DFT results

compound; space group; case; theory; remark; result
Y5Ge3C; P6_3/mcm, hexagonal; r2SCAN structure; r2SCAN + SOC + Boltzmann transport with a constant mean free path; not checked against measurements; "transverse orbital magnetoresistance ratio averaged over three axes for field times mean free path of 100 T nm 2.9 %; transverse orbital magnetoresistance ratio averaged over three axes for field times mean free path of 1000 T nm 69 %; longitudinal orbital magnetoresistance Δρ/ρ at Bℓ = 100 T nm, averaged over three axes 1.5 %; longitudinal orbital magnetoresistance Δρ/ρ at Bℓ = 1000 T nm, averaged over three axes 26 %"
gaseous FeOCl2⁻; -; sextet, anion of: dichlorooxoiron; ωB97X-D3(BJ); -; energy of zero-point vibrations 0.120 eV
amorphous In-Zn oxide (In:Zn = 1:3); -; "O atom (neighbours Zn at 1.93 Å (which has 4 O), Zn at 1.96 Å (3 O), Zn at 1.98 Å (4 O), In at 2.18 Å (5 O); 2.78 Å from the defect) at interstitial H (charge 0; as H on metal; nearest metals Zn at 1.6 Å, Zn at 1.7 Å, Zn at 2.8 Å, In at 2.9 Å and Zn at 3.4 Å)"; r2SCAN; "a learned potential made the glass; the structure isn't a minimum in HSE06; this form is never the stable one in HSE06"; "isotropic hyperfine interaction constant of the ¹⁷O nucleus -19.0 MHz; ¹⁷O hyperfine principal value (smallest in magnitude) -1.8 MHz; principal ¹⁷O hyperfine coupling constant of intermediate magnitude -2.1 MHz; ¹⁷O hyperfine coupling A_zz (largest-magnitude principal value) -53.1 MHz"
Al adatom on a free-standing 1T-PtSe2 monolayer with a nearest-neighbour Se divacancy across the layer, one vacancy in the top and one in the bottom face; -; -; HSE06+rVV10 on r2SCAN+rVV10 geometries; "not checked against measurements; leaving the opening costs more"; out-of-plane migration barrier through the layer from the landing site 0.90 eV
gas-phase electron–SiH2Br collision process yielding the SiH2⁺ fragment ion, a neutral Br atom and 2 free electrons; -; -; B2GP-PLYP-D3(BJ)//ωB97X-D3(BJ); not checked against measurements; thermochemical threshold E_th(0 K) 11.95 eV
an O vacancy with added N near the interface of amorphous SiO2 on amorphous InGaZnO4 (model 2); -; 6.6 Å into the amorphous InGaZnO4 from interface 1; HSE06; "one site in one model; this method missed its lab check"; Fermi-contact term A_iso for N-14, atom of highest spin density, q = +3 16.7 MHz
amorphous mixed oxide of indium, gallium and zinc in the atomic proportions 5:1:6; -; "In atom (neighbours O at 2.05, 2.07, 2.16, 2.19 and 2.22 Å; nearest metal In at 3.14 Å), defect-free, quenched sample 2"; r2SCAN ΔSCF; "not checked against measurements; a learned potential made the glass"; E_B(In 3d) − ⟨E_B(In 3d, defect-free film)⟩ 0.13 eV
anatase (titanium dioxide); -; substitutional F impurity at the O site, in the growth that favours it most, with chemical potentials relative to the elements of -4.34 eV for F and -3.99 eV for O; r2SCAN with HSE06 band edges + a hydrogenic model with r2SCAN's band mass; not checked against measurements; formation energy (charge 0, Fermi level at VBM) 0.09 eV